[PBE+D3(BJ)] HfZrBr8 (P2): density = 4.668 g cm⁻³, mean nearest-neighbour distance = 2.546 Å, a-axis length = 6.528 Å, unit-cell edge length b = 7.810 Å, c lattice constant = 6.685 Å, β angle of the conventional unit cell = 108.4 °
[rev-vdW-DF2] SnHgS2 (P4mm): density = 6.454 g cm⁻³, mean nearest-neighbour distance = 2.642 Å, a-axis length = 5.122 Å, c lattice constant = 3.759 Å, mean distance d_avg of the 4 nearest atoms from the Hg site = 2.568 Å
[DFT-PBEsol] VSi (Cmmm): density = 5.159 g cm⁻³, mean nearest-neighbour distance = 2.468 Å, a-axis length = 3.231 Å, unit-cell edge length b = 4.221 Å, c lattice constant = 3.730 Å, mean distance d_avg of the 12 nearest atoms from the V site = 2.647 Å
[r²SCAN+rVV10] In4GeTe7 (P-3m1): density = 6.444 g cm⁻³, mean nearest-neighbour distance = 2.917 Å, a-axis length = 4.254 Å, c lattice constant = 23.44 Å, mean distance d_avg of the 6 nearest atoms from the In site = 3.017 Å
[DFT-PBE] HgSn3S4 (R-3m): density = 5.908 g cm⁻³, mean nearest-neighbour distance = 2.876 Å, a-axis length = 4.108 Å, mean distance d_avg of the 6 nearest atoms from the Hg site = 2.850 Å
[DFT-PBE] TaWRu (P3m1): density = 15.88 g cm⁻³, mean nearest-neighbour distance = 2.743 Å, a-axis length = 2.848 Å, c lattice constant = 6.935 Å, mean distance d_avg of the 12 nearest atoms from the Ru site = 2.806 Å
[DFT-PBEsol] Heusler MnNi2Al, ε_[001] = -3%, uniaxial: density = 7.123 g cm⁻³, mean nearest-neighbour distance = 2.472 Å, shortest center-to-vertex distance in the Al coordination polyhedron = 2.472 Å, d_max from Al to its first coordination shell = 2.472 Å, mean lateral strain ε_lat = 1.410 %
[DFT-PBE] WMnB8 (P2/m): density = 6.734 g cm⁻³, mean nearest-neighbour distance = 1.834 Å, a-axis length = 4.834 Å, unit-cell edge length b = 2.970 Å, c lattice constant = 5.586 Å, β angle of the conventional unit cell = 90.01 °
[DFT-PBEsol] Cd4BeSe2Te3 (Imm2): density = 5.681 g cm⁻³, mean nearest-neighbour distance = 2.628 Å, a-axis length = 4.329 Å, unit-cell edge length b = 4.329 Å, c lattice constant = 31.18 Å, mean distance d_avg of the 4 nearest atoms from the Be site = 2.506 Å
[DFT-PBEsol] Sn5OSe4 (I4/mmm): density = 6.304 g cm⁻³, mean nearest-neighbour distance = 2.712 Å, a-axis length = 4.120 Å, c lattice constant = 28.73 Å, mean first-shell distance at the Sn site = 2.849 Å
[DFT-PBEsol] WC-type VN (P-6m2): density = 6.452 g cm⁻³, mean nearest-neighbour distance = 2.043 Å, a-axis length = 2.712 Å, c lattice constant = 2.623 Å, mean distance d_avg of the 6 nearest atoms from the V site = 2.043 Å [experiment: VN (phase not stated): density = 6.13 g/cm³ (cubic)]
[rev-vdW-DF2] GeSe2 (Pa-3): density = 5.064 g cm⁻³, mean nearest-neighbour distance = 2.556 Å, a-axis length = 6.713 Å, minimum distance from Ge to any other atom = 2.836 Å [experiment: GeSe2 (amorphous): density = 4.16 g/cm³ (293 K)]
[DFT-PBEsol] Cs2AuCoF6 (Fm-3m): density = 6.624 g cm⁻³, mean nearest-neighbour distance = 2.171 Å
[DFT-PBE] Sn2MgIn (Fm-3m): density = 5.964 g cm⁻³, mean nearest-neighbour distance = 3.241 Å, a-axis length = 7.485 Å, mean distance d_avg of the 8 nearest atoms from the Mg site = 3.241 Å
[DFT (r2SCAN)] K3InF6 (Fm-3m): density = 3.090 g cm⁻³, mean nearest-neighbour distance = 2.337 Å, a-axis length = 9.061 Å, mean first-shell distance at the K site = 3.060 Å
[rev-vdW-DF2] Sn2Mo2S7Se (P3m1): density = 4.936 g cm⁻³, mean nearest-neighbour distance = 2.517 Å, a-axis length = 3.497 Å, c lattice constant = 23.27 Å, mean distance d_avg of the 6 nearest atoms from the Mo site = 2.471 Å